{"formula": "hydrolytic cleavage of the gallium–arsenic bond of the GaAs model compound Ga(OH)₂(H₂O)-AsH₂ by H2O in an aqueous medium", "case": "extra explicit H2O: 4, medium: pure water, reaction: hydrolysis", "xc": "ωB97M-V/SMD//B3LYP-D4", "remark": "this method missed its lab check; the metal has fewer neighbors than in many solids, so may react far more easily than its film; the metal may hold too few waters; ωB97M-V's barriers on metals are below measured ones", "gas-phase ΔE_el part of the activation Gibbs energy at 25 °C [kJ/mol]": 115.6, "implicit-solvent correction to the activation free energy at 25 °C [kJ/mol]": -24.6, "ΔZPE‡ at 25 °C [kJ/mol]": -13.4, "thermal enthalpy contribution to ΔG‡ at 25 °C [kJ/mol]": -2.1, "-TΔS term in the Gibbs free energy barrier at 25 °C [kJ/mol]": 5.7}
{"formula": "Si(GeH₃)(SiH₃)(OH)-H + HF₂⁻ (aqueous Si-H cleavage, SiGe cluster model)", "case": "3 additional explicit water molecules, 1 M etchant, associative mechanism", "xc": "ωB97M-V/SMD//B3LYP-D4", "remark": "this method missed its lab check", "gas-phase ΔE_el part of the activation Gibbs energy at 25 °C [kJ/mol]": -78.8, "implicit-solvent correction to the activation free energy at 25 °C [kJ/mol]": 77.3, "ΔZPE‡ at 25 °C [kJ/mol]": 0.7, "thermal enthalpy contribution to ΔG‡ at 25 °C [kJ/mol]": 0.2, "-TΔS term in the Gibbs free energy barrier at 25 °C [kJ/mol]": 52.6}
{"formula": "the aqueous cleavage of the Si-Si bond of Si(OH)-Si across the dimer of a nine-atom cage cut from Si(100) and capped with H (a cluster model of silicon) by OH⁻", "case": "3 further explicit waters, etchant at 1 mol/L, direct path with no adduct", "xc": "ωB97M-V/SMD//B3LYP-D4", "remark": "this method missed its lab check; a lower path may exist", "gas-phase ΔE_el part of the activation Gibbs energy at 25 °C [kJ/mol]": 56.2, "implicit-solvent correction to the activation free energy at 25 °C [kJ/mol]": 9.9, "ΔZPE‡ at 25 °C [kJ/mol]": -7.3, "thermal enthalpy contribution to ΔG‡ at 25 °C [kJ/mol]": -2.8, "-TΔS term in the Gibbs free energy barrier at 25 °C [kJ/mol]": 9.6}
{"formula": "hydrolytic cleavage of the germanium–silicon bond of the SiGe model compound GeH₂(SiH₃)-SiH₃ by H2O in an aqueous medium", "case": "direct mechanism in pure water, no adduct, 3 extra explicit H2O", "xc": "ωB97M-V/SMD//B3LYP-D4", "remark": "this method missed its lab check; ωB97M-V's barriers for Ge and SiGe are far above those from measured etch rates", "gas-phase ΔE_el part of the activation Gibbs energy at 25 °C [kJ/mol]": 234.1, "implicit-solvent correction to the activation free energy at 25 °C [kJ/mol]": -74.3, "ΔZPE‡ at 25 °C [kJ/mol]": -2.9, "thermal enthalpy contribution to ΔG‡ at 25 °C [kJ/mol]": 3.2, "-TΔS term in the Gibbs free energy barrier at 25 °C [kJ/mol]": 34.3}
{"formula": "rupture of the Ti–O linkage of Ti(OH)₃–OSi(OH)₃ (a molecular model of titanium silicate) on reaction with HF in water", "case": "1 M etchant, 3 more waters treated explicitly, bond from the metal to the incoming group forms first", "xc": "ωB97M-V/SMD//B3LYP-D4", "remark": "this method missed its lab check; the metal has fewer neighbors than in many solids, so may react far more easily than its film; the metal may hold too few waters; ωB97M-V's barriers on metals are below measured ones; forms with a further bridge, which can be much lower, were left out", "gas-phase ΔE_el part of the activation Gibbs energy at 25 °C [kJ/mol]": 79.3, "implicit-solvent correction to the activation free energy at 25 °C [kJ/mol]": -36.1, "ΔZPE‡ at 25 °C [kJ/mol]": -6.7, "thermal enthalpy contribution to ΔG‡ at 25 °C [kJ/mol]": -0.3, "-TΔS term in the Gibbs free energy barrier at 25 °C [kJ/mol]": -0.4}
{"formula": "reaction of the NH₂O⁻ anion with SiH₂(GeH₃)–GeH₃ (model compound for SiGe) that cleaves the Si–Ge linkage in water", "case": "3 additional explicit water molecules, 1 M etchant, associative mechanism", "xc": "ωB97M-V/SMD//B3LYP-D4", "remark": "this method missed its lab check; ωB97M-V's barriers for Ge and SiGe are far above those from measured etch rates", "gas-phase ΔE_el part of the activation Gibbs energy at 25 °C [kJ/mol]": -65.8, "implicit-solvent correction to the activation free energy at 25 °C [kJ/mol]": 66.5, "ΔZPE‡ at 25 °C [kJ/mol]": 3.5, "thermal enthalpy contribution to ΔG‡ at 25 °C [kJ/mol]": 3.4, "-TΔS term in the Gibbs free energy barrier at 25 °C [kJ/mol]": 46.1}
{"formula": "HF attack on a Si(OSiH₃)₃-OSiH₃ cluster representing SiO₂ with Si–O bond rupture in aqueous medium", "case": "3 additional explicit water molecules, 1 M etchant, associative mechanism", "xc": "ωB97M-V/SMD//B3LYP-D4", "remark": "this method missed its lab check", "gas-phase ΔE_el part of the activation Gibbs energy at 25 °C [kJ/mol]": 17.8, "implicit-solvent correction to the activation free energy at 25 °C [kJ/mol]": -28.0, "ΔZPE‡ at 25 °C [kJ/mol]": 10.3, "thermal enthalpy contribution to ΔG‡ at 25 °C [kJ/mol]": -4.7, "-TΔS term in the Gibbs free energy barrier at 25 °C [kJ/mol]": 69.7}
{"formula": "cleavage of the Ge–H bond in the SiGe cluster model Ge(SiH₃)(OH)₂–H by HF in aqueous solution", "case": "direct reaction in 1 M etchant without forming an adduct, 3 extra explicit solvent waters", "xc": "ωB97M-V/SMD//B3LYP-D4", "remark": "this method missed its lab check; a lower path may exist; ωB97M-V's barriers for Ge and SiGe are far above those from measured etch rates", "gas-phase ΔE_el part of the activation Gibbs energy at 25 °C [kJ/mol]": 29.2, "implicit-solvent correction to the activation free energy at 25 °C [kJ/mol]": 34.1, "ΔZPE‡ at 25 °C [kJ/mol]": 0.7, "thermal enthalpy contribution to ΔG‡ at 25 °C [kJ/mol]": -1.1, "-TΔS term in the Gibbs free energy barrier at 25 °C [kJ/mol]": 52.6}
{"formula": "aqueous-phase attack of the NH₂O⁻ ion that cleaves the Si–N bond of Si(NH₂)₃-N(SiH₃)₂ (a cluster representing silicon nitride)", "case": "3 additional explicit water molecules, 1 M etchant, associative mechanism", "xc": "ωB97M-V/SMD//B3LYP-D4", "remark": "this method missed its lab check; ωB97M-V's Si-N barriers are far below those from measured etch rates", "gas-phase ΔE_el part of the activation Gibbs energy at 25 °C [kJ/mol]": 15.9, "implicit-solvent correction to the activation free energy at 25 °C [kJ/mol]": 4.9, "ΔZPE‡ at 25 °C [kJ/mol]": 14.4, "thermal enthalpy contribution to ΔG‡ at 25 °C [kJ/mol]": -1.9, "-TΔS term in the Gibbs free energy barrier at 25 °C [kJ/mol]": 57.6}
{"formula": "HBr attack on an InCl₂(H₂O)-AsH₂ cluster representing InAs with In–As bond rupture in aqueous medium", "case": "3 extra explicit H2O, [preassociated etchant] = 1 M, via initial coordination of the entering group to the metal", "xc": "ωB97M-V/SMD//B3LYP-D4", "remark": "this method missed its lab check; the metal has fewer neighbors than in many solids, so may react far more easily than its film; the metal may hold too few waters; ωB97M-V's barriers on metals are below measured ones", "gas-phase ΔE_el part of the activation Gibbs energy at 25 °C [kJ/mol]": 61.3, "implicit-solvent correction to the activation free energy at 25 °C [kJ/mol]": -0.1, "ΔZPE‡ at 25 °C [kJ/mol]": -11.7, "thermal enthalpy contribution to ΔG‡ at 25 °C [kJ/mol]": -1.4, "-TΔS term in the Gibbs free energy barrier at 25 °C [kJ/mol]": 2.6}
{"formula": "water-induced Si-C bond scission in the Si(OH)₃-CH₂SiH₃ cluster model of SiC or SiCO in aqueous solution", "case": "direct mechanism in pure water, no adduct, 2 extra explicit H2O", "xc": "ωB97M-V/SMD//B3LYP-D4", "remark": "this method missed its lab check", "gas-phase ΔE_el part of the activation Gibbs energy at 25 °C [kJ/mol]": 140.4, "implicit-solvent correction to the activation free energy at 25 °C [kJ/mol]": -0.4, "ΔZPE‡ at 25 °C [kJ/mol]": 3.8, "thermal enthalpy contribution to ΔG‡ at 25 °C [kJ/mol]": -6.3, "-TΔS term in the Gibbs free energy barrier at 25 °C [kJ/mol]": 53.9}
{"formula": "reaction of H₃O⁺(aq) with the low-k SiOCH model cluster Si(OSiH₃)₂(CH₃)-OSiH₃ that hydrolyzes the Si–O bond", "case": "3 additional explicit water molecules, 1 M etchant, associative mechanism", "xc": "ωB97M-V/SMD//B3LYP-D4", "remark": "this method missed its lab check; probably too high, as the hydronium must stay beside the bond", "gas-phase ΔE_el part of the activation Gibbs energy at 25 °C [kJ/mol]": -5.3, "implicit-solvent correction to the activation free energy at 25 °C [kJ/mol]": 35.2, "ΔZPE‡ at 25 °C [kJ/mol]": 4.8, "thermal enthalpy contribution to ΔG‡ at 25 °C [kJ/mol]": -3.7, "-TΔS term in the Gibbs free energy barrier at 25 °C [kJ/mol]": 65.2}
{"formula": "aqueous Si–N bond cleavage in Si(OH)₃-NH₂ (Si3N4 cluster model) by H2O with the assistance of H₂SO₄", "case": "3 additional explicit water molecules, 1 M preassociated etchant, associative pathway", "xc": "ωB97M-V/SMD//B3LYP-D4", "remark": "this method missed its lab check; ωB97M-V's Si-N barriers are far below those from measured etch rates", "gas-phase ΔE_el part of the activation Gibbs energy at 25 °C [kJ/mol]": 93.3, "implicit-solvent correction to the activation free energy at 25 °C [kJ/mol]": -43.6, "ΔZPE‡ at 25 °C [kJ/mol]": -14.4, "thermal enthalpy contribution to ΔG‡ at 25 °C [kJ/mol]": 2.8, "-TΔS term in the Gibbs free energy barrier at 25 °C [kJ/mol]": -7.0}
{"formula": "reaction of H₂O₂ with Zr(OH)₂F–OZr(OH)₃ (model compound for ZrO₂) in water that cleaves the Zr–O linkage but not the reagent's O–O bond", "case": "1 M etchant, 3 more waters treated explicitly, bond from the metal to the incoming group forms first", "xc": "ωB97M-V/SMD//B3LYP-D4", "remark": "this method missed its lab check; a lower path may exist; the metal has fewer neighbors than in many solids, so may react far more easily than its film; the metal may hold too few waters; ωB97M-V's barriers on metals are below measured ones; forms with a further bridge, which can be much lower, were left out", "gas-phase ΔE_el part of the activation Gibbs energy at 25 °C [kJ/mol]": 78.3, "implicit-solvent correction to the activation free energy at 25 °C [kJ/mol]": 12.6, "ΔZPE‡ at 25 °C [kJ/mol]": 1.6, "thermal enthalpy contribution to ΔG‡ at 25 °C [kJ/mol]": -4.3, "-TΔS term in the Gibbs free energy barrier at 25 °C [kJ/mol]": 8.1}
{"formula": "aqueous cleavage of the Si-F bond of Si(OSiH3)(OH)2-F (a cluster model of fluorinated SiO2) by water", "case": "in neat water with 3 additional explicit waters, associative route", "xc": "ωB97M-V/SMD//B3LYP-D4", "remark": "this method missed its lab check", "gas-phase ΔE_el part of the activation Gibbs energy at 25 °C [kJ/mol]": 15.6, "implicit-solvent correction to the activation free energy at 25 °C [kJ/mol]": 2.5, "ΔZPE‡ at 25 °C [kJ/mol]": 6.3, "thermal enthalpy contribution to ΔG‡ at 25 °C [kJ/mol]": -4.6, "-TΔS term in the Gibbs free energy barrier at 25 °C [kJ/mol]": 53.2}
{"formula": "the aqueous cleavage of the Si-O bond of Si(OH)F2-OSiH3 (a cluster model of SiO2) by NH2OH (by its O)", "case": "3 further explicit waters, etchant at 1 mol/L, associative path", "xc": "ωB97M-V/SMD//B3LYP-D4", "remark": "this method missed its lab check", "gas-phase ΔE_el part of the activation Gibbs energy at 25 °C [kJ/mol]": 117.7, "implicit-solvent correction to the activation free energy at 25 °C [kJ/mol]": -51.3, "ΔZPE‡ at 25 °C [kJ/mol]": -9.8, "thermal enthalpy contribution to ΔG‡ at 25 °C [kJ/mol]": -5.3, "-TΔS term in the Gibbs free energy barrier at 25 °C [kJ/mol]": 12.7}
{"formula": "reaction of the OH⁻ anion with Ga(OH)₂(H₂O)–AsH₂ (model compound for GaAs) that cleaves the Ga–As linkage in water", "case": "hydrolysis in 1 M etchant with 6 extra explicit solvent waters", "xc": "ωB97M-V/SMD//B3LYP-D4", "remark": "this method missed its lab check; rough, as its top isn't a saddle; the metal has fewer neighbors than in many solids, so may react far more easily than its film; the metal may hold too few waters; ωB97M-V's barriers on metals are below measured ones", "gas-phase ΔE_el part of the activation Gibbs energy at 25 °C [kJ/mol]": 80.7, "implicit-solvent correction to the activation free energy at 25 °C [kJ/mol]": 10.8, "ΔZPE‡ at 25 °C [kJ/mol]": -10.2, "thermal enthalpy contribution to ΔG‡ at 25 °C [kJ/mol]": 0.7, "-TΔS term in the Gibbs free energy barrier at 25 °C [kJ/mol]": -5.1}
{"formula": "HF-facilitated reaction of water with SiCl(OH)₂-Cl that breaks the Si–Cl bond in aqueous solution", "case": "3 additional explicit water molecules, 1 M etchant, associative mechanism", "xc": "ωB97M-V/SMD//B3LYP-D4", "remark": "this method missed its lab check", "gas-phase ΔE_el part of the activation Gibbs energy at 25 °C [kJ/mol]": 29.1, "implicit-solvent correction to the activation free energy at 25 °C [kJ/mol]": -51.1, "ΔZPE‡ at 25 °C [kJ/mol]": 11.5, "thermal enthalpy contribution to ΔG‡ at 25 °C [kJ/mol]": -1.4, "-TΔS term in the Gibbs free energy barrier at 25 °C [kJ/mol]": 56.7}
{"formula": "the aqueous cleavage of the Si-N bond of SiH2(NH2)-NHSiH3 (a cluster model of hydrogen-rich nitride or polysilazane) by water", "case": "3 further explicit waters, in pure water, associative path", "xc": "ωB97M-V/SMD//B3LYP-D4", "remark": "this method missed its lab check; ωB97M-V's Si-N barriers are far below those from measured etch rates", "gas-phase ΔE_el part of the activation Gibbs energy at 25 °C [kJ/mol]": 40.4, "implicit-solvent correction to the activation free energy at 25 °C [kJ/mol]": -7.8, "ΔZPE‡ at 25 °C [kJ/mol]": 5.6, "thermal enthalpy contribution to ΔG‡ at 25 °C [kJ/mol]": -2.4, "-TΔS term in the Gibbs free energy barrier at 25 °C [kJ/mol]": 46.9}
{"formula": "reaction of the OH⁻ anion with Si(CH₃)(OH)₂–NHSiH₃ (model compound for SiCN) that cleaves the Si–N linkage in water", "case": "3 additional explicit water molecules, 1 M etchant, associative mechanism", "xc": "ωB97M-V/SMD//B3LYP-D4", "remark": "this method missed its lab check; ωB97M-V's Si-N barriers are far below those from measured etch rates", "gas-phase ΔE_el part of the activation Gibbs energy at 25 °C [kJ/mol]": -65.5, "implicit-solvent correction to the activation free energy at 25 °C [kJ/mol]": 53.7, "ΔZPE‡ at 25 °C [kJ/mol]": 14.6, "thermal enthalpy contribution to ΔG‡ at 25 °C [kJ/mol]": -7.5, "-TΔS term in the Gibbs free energy barrier at 25 °C [kJ/mol]": 72.4}
{"formula": "acid-promoted hydrolysis of the Si–C linkage in Si(OH)₃–CH₂SiH₃ (model compound for SiC or SiCO) with aqueous H₃O⁺", "case": "reactants plus 2 explicit H2O, etchant conc. 1 M, dissociative mechanism", "xc": "ωB97M-V/SMD//B3LYP-D4", "remark": "this method missed its lab check; probably too high, as the hydronium must stay beside the bond", "gas-phase ΔE_el part of the activation Gibbs energy at 25 °C [kJ/mol]": 39.9, "implicit-solvent correction to the activation free energy at 25 °C [kJ/mol]": 58.5, "ΔZPE‡ at 25 °C [kJ/mol]": 0.8, "thermal enthalpy contribution to ΔG‡ at 25 °C [kJ/mol]": -1.4, "-TΔS term in the Gibbs free energy barrier at 25 °C [kJ/mol]": 52.7}
{"formula": "aqueous Si–N bond cleavage in Si(NH₂)₃-NH₂ (Si3N4 cluster model) by H2O with the assistance of H₂SO₄", "case": "3 additional explicit water molecules, 1 M preassociated etchant, associative pathway", "xc": "ωB97M-V/SMD//B3LYP-D4", "remark": "this method missed its lab check; ωB97M-V's Si-N barriers are far below those from measured etch rates", "gas-phase ΔE_el part of the activation Gibbs energy at 25 °C [kJ/mol]": 19.1, "implicit-solvent correction to the activation free energy at 25 °C [kJ/mol]": 45.9, "ΔZPE‡ at 25 °C [kJ/mol]": -15.1, "thermal enthalpy contribution to ΔG‡ at 25 °C [kJ/mol]": 1.9, "-TΔS term in the Gibbs free energy barrier at 25 °C [kJ/mol]": -4.5}
{"formula": "Si-Br bond scission by HF in the halogen-etched Si model cluster SiH(SiH₃)₂-Br in water", "case": "direct reaction in 1 M etchant without forming an adduct, 3 extra explicit solvent waters", "xc": "ωB97M-V/SMD//B3LYP-D4", "remark": "this method missed its lab check; rough, as its top isn't a saddle", "gas-phase ΔE_el part of the activation Gibbs energy at 25 °C [kJ/mol]": -17.5, "implicit-solvent correction to the activation free energy at 25 °C [kJ/mol]": -4.8, "ΔZPE‡ at 25 °C [kJ/mol]": 6.2, "thermal enthalpy contribution to ΔG‡ at 25 °C [kJ/mol]": 3.7, "-TΔS term in the Gibbs free energy barrier at 25 °C [kJ/mol]": 42.0}
{"formula": "aqueous cleavage of the Si-O bond of Si(OH)3-OAl(OH)3⁻ (a cluster model of a silicate of Al) by HF", "case": "3 additional explicit water molecules, 1 M etchant, associative mechanism", "xc": "ωB97M-V/SMD//B3LYP-D4", "remark": "this method missed its lab check; the metal has fewer neighbors than in many solids, so may react far more easily than its film; the metal may hold too few waters; forms with a further bridge, which can be much lower, were left out", "gas-phase ΔE_el part of the activation Gibbs energy at 25 °C [kJ/mol]": 64.2, "implicit-solvent correction to the activation free energy at 25 °C [kJ/mol]": 4.0, "ΔZPE‡ at 25 °C [kJ/mol]": -10.2, "thermal enthalpy contribution to ΔG‡ at 25 °C [kJ/mol]": -3.7, "-TΔS term in the Gibbs free energy barrier at 25 °C [kJ/mol]": 8.2}